| Crystal | Symmetry | System | Method | Remark | Migration barrier for diffusion within the (100) plane (without zero-point energy) [eV] | Migration barrier for diffusion within the (100) plane (with zero-point energy from r2SCAN) [eV] |
|---|---|---|---|---|---|---|
| orthorhombic molybdenum mononitride | Pnma | migration of the B interstitial, resting state: B_N + kicked-out N | RPBE on rescaled r2SCAN geometries | not checked against measurements | 1.31 | 1.30 |